Computed values

Cd2As3I (space group C2/c, No. 15) was studied in r2SCAN+rVV10 (remark: without LO-TO splitting), where its highest-frequency Γ mode without LO–TO splitting equals 265 cm-1.